{"formula": "AlTi", "sg": "P4/mmm, tetragonal", "case": "L10 structure, in compression along [110], other stresses relaxed", "xc": "r²SCAN", "lowest phonon frequency (over a small supercell's wavevectors without the translations, negative if imaginary, at 12% compressive strain) [THz]": 0.62}
{"formula": "a-In–Ga–Zn–O with cation ratio In:Ga:Zn = 1:2:1", "case": "O atom (bonded to 1 In, 1 Ga and 1 Zn at 1.84 to 2.07 Å), defect-free, quenched sample 6", "xc": "LAK on r2SCAN geometries", "remark": "such values missed their lab check; a learned potential made the glass", "quadrupole coupling C_Q of ¹⁷O [MHz]": 4.38}
{"formula": "amorphous InGaZnO4 with 6.9 OH per nm²", "case": "band of the bend of OH bonded to Al, Ga and In (the lower in wavenumber of 2 such; one mode per cell) at the reacting site after the step O-H* + O-AlMe2* → (O)2AlMe* + CH4 (earlier: AlMe3 monomer binds at O-H and loses Me as CH4), 1.2 nm² cell", "xc": "rev-vdW-DF2", "remark": "not checked against measurements; one small patch, and a learned potential made the glass; the product may have lower forms", "infrared intensity (per cell, field normal to the surface) [km/mol]": 1.9}
{"formula": "a-In–Ga–Zn–O with cation ratio In:Ga:Zn = 2:3:1", "case": "O atom (bonded to 2 In and 2 Zn; 3.74 Å from the defect) at an O vacancy with one H 2.5 Å away (charge -1; as H on metal; the missing O was bonded to 2 In, 1 Ga and 1 Zn; the metals nearest to the vacant site are In at 1.6 Å, Ga at 1.7 Å, Zn at 2.3 Å, In at 2.6 Å and In at 3.5 Å)", "xc": "r²SCAN", "remark": "not checked against measurements; a learned potential made the glass; metals trap two of the electrons, and in HSE06 such forms are almost never as stable as charge +1; without the cell's charged background, about 0.2 eV higher per unit of positive charge; with the core hole its sign may differ", "initial-state O 1s binding-energy shift (relative to its element's mean in the defect-free film) [eV]": 0.17, "initial-state O 1s binding-energy shift (relative to the same atom without the defect) [eV]": -0.16}
{"formula": "post-reactive complex in the gas-phase reaction of Hf(CH3O)4 with PH3 to give Hf(CH3O)3(PH2) and CH3OH", "case": "singlet", "xc": "ωB97X-D3(BJ)", "Hf-O distance (bond that the reaction breaks) [Å]": 2.36, "Hf-O Mayer bond order (bond that the reaction breaks)": 0.29, "H-P distance (bond that the reaction breaks) [Å]": 3.73, "H-P Mayer bond order (bond that the reaction breaks)": 0.00, "Hf-P distance (bond that the reaction forms) [Å]": 2.63, "Hf-P Mayer bond order (bond that the reaction forms)": 0.92}
{"formula": "Pd at the Σ7 (21-30)[0001] symmetric tilt grain boundary in hcp Ru", "case": "substituting on the most open Ru site, one solute atom per 0.61 nm²", "xc": "r²SCAN", "remark": "this method missed its lab check", "segregation energy from a substitutional site in bulk Ru (negative if bound) [eV]": -0.82}
{"formula": "clean Co(0001)", "case": "Al atom (in C2H6Al; bonded to 2 C, and to 3 Co of the surface) of the adsorbed product of the step AlMe3 → AlMe2* + Me*, coverage 1.19 per nm²", "xc": "RPBE ΔSCF on r2SCAN+rVV10 geometries", "remark": "its lab check passed, but had no case like this; its calibration, in a metal, may not carry over; the product may have lower forms", "core-level Al 2p3/2 binding energy (from the Fermi level, calibrated to one measured line) [eV]": 72.23}
{"formula": "ZB AsGa", "case": "vacancy–Ga defect pair (V_As–Ga_As), charge 0, spin 1/2, about C1 symmetry, nucleus: As with 4 Ga at 2.45 to 2.47 Å, 4.21 Å from the atom with the most spin", "xc": "DD-PBE0 on HSE06 geometries", "remark": "the isotropic part lacks core polarization", "isotropic ⁷⁵As hyperfine coupling a [MHz]": 23.5, "axial ⁷⁵As hyperfine coupling b (A∥ = a + 2b) [MHz]": 8.31}
{"formula": "the gas-phase dissociation SiF3(iPr-amd)⁻ → SiF2(iPr-amd) + F⁻", "case": "iPr-amd: N,N'-diisopropylacetamidinato", "xc": "ωB97M-V//ωB97X-D3(BJ)", "remark": "not checked against measurements; the ion is at best metastable; a dipole-bound anion wouldn't show in this basis", "dissociation energy at 0 K [eV]": 3.57}
{"formula": "the gas-phase ligand exchange SiHCl2CH3 + Al(CH3)3 → SiHCl(CH3)2 + Al(CH3)2Cl", "xc": "PW6B95-D3(BJ)//ωB97X-D3(BJ)", "remark": "not checked against measurements", "activation enthalpy at 298 K (from separated reactants, singlet path) [kJ/mol]": 58.1}
{"formula": "monoclinic HfO2", "sg": "P21/c, monoclinic", "case": "Cu–Zr defect pair (Cu_i–Zr_Hf), charge +1, atom: Zr with 7 O at 2.00 to 2.37 Å and 1 Cu at 2.70 Å, part of the defect", "xc": "r2SCAN ΔSCF", "remark": "such values missed their lab check, which had only other elements", "core-level Zr 3d binding-energy shift (relative to Zr on Hf's site at charge 0) [eV]": 0.18, "initial-state part of the Zr 3d shift (relative to Zr on Hf's site at charge 0) [eV]": 0.21, "final-state (screening) part of the Zr 3d shift (relative to Zr on Hf's site at charge 0) [eV]": -0.03}
{"formula": "a-In–Ga–Zn–O with cation ratio In:Ga:Zn = 1:1:2", "case": "Zn atom (bonded to 5 O; to 3 O without the defect; 3.83 Å from the defect) at an O vacancy (charge 0; the missing O was bonded to 2 In and 1 Ga; nearest metals Ga at 1.5 Å, In at 1.7 Å, In at 2.2 Å, Ga at 3.3 Å and Ga at 3.5 Å)", "xc": "HSE06 on r2SCAN geometries", "remark": "such values missed their lab check; a learned potential made the glass", "quadrupole coupling C_Q of ⁶⁷Zn [MHz]": 26.4}
{"formula": "gas-phase dissociative ionization e⁻ + Ni(dmae)2 → Ni(dmae)⁺ + dmae + 2 e⁻", "case": "dmae: 2-dimethylaminoethoxo", "xc": "B2GP-PLYP-D3(BJ)//ωB97X-D3(BJ)", "remark": "not checked against measurements", "thermochemical threshold energy at 0 K [eV]": 11.19}
{"formula": "ordered AlSb0.75As0.25", "sg": "P-43m, cubic", "case": "Sb-site Br (Br_Sb), an ordered alloy, with the pure elements as reservoirs", "xc": "r2SCAN+rVV10 with HSE06 band edges", "remark": "not checked against measurements", "formation energy with Fermi level in mid gap [eV]": 0.86, "most stable charge with Fermi level in mid gap [e]": 2}
{"formula": "gas-phase reaction Rh(C2H4)2Cp + HBr = Rh(C2H4)2Br + CpH", "xc": "transition-state theory with Eckart tunneling on r2SCAN-D4//ωB97X-D3(BJ)", "remark": "the same calculation in ωB97M-V missed its lab check on rates", "log10 of the rate constant in cm³ molecule⁻¹ s⁻¹ (100 °C, high-pressure limit)": -22.6, "log10 of the rate constant in cm³ molecule⁻¹ s⁻¹ (200 °C, high-pressure limit)": -20.7, "log10 of the rate constant in cm³ molecule⁻¹ s⁻¹ (300 °C, high-pressure limit)": -19.5, "log10 of the rate constant in cm³ molecule⁻¹ s⁻¹ (400 °C, high-pressure limit)": -18.6}
{"formula": "non-crystalline In-Zn oxide of metal composition In:Zn = 1:3", "case": "Zn atom (bonded to 5 O; to 4 O without the defect; 2.68 Å from the defect) at interstitial H (charge -1; as a hydroxyl; nearest metals Zn at 2.4 Å, Zn at 2.7 Å, Zn at 2.7 Å, In at 2.8 Å and In at 2.9 Å)", "xc": "LAK on r2SCAN geometries", "remark": "such values missed their lab check; a learned potential made the glass; it may ionize in a larger cell; metals trap two of the electrons, and in HSE06 such forms are almost never as stable as charge +1; includes a lasting rearrangement of the glass", "quadrupole coupling C_Q of ⁶⁷Zn [MHz]": 21.2}